* (100) surface of Si₀.₅Ge₀.₅ in the 2×1 reconstruction with one H at each end of every dimer, etch step (*Si)2Si(OH)2 + H2O(g) + H2O(g) → (*Si)Si(OH)3 + *SiH + H2O(g) (H2O breaking the Si-Si back bond, with a second H2O as the proton's relay; once the site has reacted with 1 H2O), silicon atom with starting bonds of 1.64 and 1.65 Å to oxygen and 2.36 and 2.36 Å to silicon, losing the 2.36 Å bond, 1.22 nm² simulation cell: rev-vdW-DF2//r2SCAN+rVV10 (remark: not checked against measurements; one random arrangement of the alloy) ΔE_ads of the co-adsorbed reactant pair (negative if favorable) -1.05 eV, overall reaction energy (isolated reactants to isolated products) -0.69 eV, reaction energy E_rxn (separated reactants to separated products, best of the sites sampled) -0.80 eV, energy change on forming the adsorbed products from the separated reactants -0.99 eV, desorption energy of the gas-phase product 0.30 eV
* (0001)-oriented β-Si₃N₄ covered by NH₂ and NH species at respective areal densities of 6.0 and 6.0 per nm², etch step (*N)2(*NH)SiBr + HF(g) + H2O(g) → (*N)2(*NH)SiF + HBr(g) + H2O(g) (HF replacing Br, with H2O as the proton's relay), 1.50 nm² slab model: RPBE//r2SCAN+rVV10 (remark: not checked against measurements; a proton is already shared or passed in the adsorbed state) ΔE_ads of the co-adsorbed reactant pair (negative if favorable) -0.75 eV